First-principles data

CCSD(T)//PBE0-D3(BJ) run on gas-phase reaction CH2C(OH)CHCO → CH2CCCO + H2O (remark: the same calculation in ωB97M-V missed its lab check on main-group barriers) finished: ΔH‡ at 298 K for one step = 270.0 kJ/mol